the reaction Ru(EtCp)2(g) + 2 CH3OH(g) + 15 O2(g) → Ru(s) + 16 CO2(g) + 13 H2(g) was studied in ωB97M(2) with measured sublimation enthalpies (remark: the same calculation in ωB97M-V missed its lab check), where its ΔH(298 K) of reaction equals -60.52 eV.
the reaction MoO2(acac)2(g) + 6 SiH(CH3)3(g) → Mo(s) + 6 Si(CH3)3(OH)(g) + 5/2 CHCCCH(g) + 9/2 H2(g) (acac: acetylacetonate) was studied in ωB97M-V with measured sublimation enthalpies (remark: this method missed its lab check), where its ΔH(298 K) of reaction equals 3.94 eV.
the reaction Ir(CH2CHCHCH2)Cp(g) + 9 (CH3)2NNH2(g) → Ir(s) + 9 CH3NCH2(g) + 9 HCN(g) + 29/2 H2(g) was studied in CCSD(T) with measured sublimation enthalpies, where its ΔH(298 K) of reaction equals 9.40 eV.